First-principles data

1H-MoTe2 monolayer, free-standing, with one top-side Te point vacancy and one Y atom, deposited from above, final relaxed position, 62 atoms in the periodic sheet by r²SCAN+rVV10 -> highest filled level relative to the vacuum (on the atom's side) -4.47 eV, lowest empty level relative to the vacuum (on the atom's side) -3.94 eV
one V atom on free-standing monolayer 1H-WS2 with two neighbouring empty S columns, where it lands, in a periodic sheet of 77 atoms by HSE06+rVV10 on r²SCAN+rVV10 geometries -> highest filled level relative to the vacuum (on the atom's side) -5.66 eV, lowest empty level relative to the vacuum (on the atom's side) -4.40 eV
Cd adatom on a free-standing 1H-MoSe2 monolayer with two neighbouring V_Se2 column vacancies, top and bottom Se missing in each, initial adsorption site, periodic layer of 77 atoms per supercell by r²SCAN+rVV10 -> highest filled level relative to the vacuum (on the atom's side) -5.18 eV, lowest empty level relative to the vacuum (on the atom's side) -4.47 eV
Sr adatom on a free-standing 1H-MoS2 monolayer with two neighbouring V_S2 column vacancies, top and bottom S missing in each, initial adsorption site, periodic layer of 77 atoms per supercell by r²SCAN+rVV10 -> highest filled level relative to the vacuum (on the atom's side) -4.76 eV, lowest empty level relative to the vacuum (on the atom's side) -4.15 eV
one Pb atom on a free-standing octahedral (1T) PtS2 monolayer missing one S atom from its upper face, deposited from above, final relaxed position, 47 atoms in the periodic sheet by HSE06+rVV10 on r²SCAN+rVV10 geometries -> highest filled level relative to the vacuum (on the atom's side) -6.07 eV, lowest empty level relative to the vacuum (on the atom's side) -4.93 eV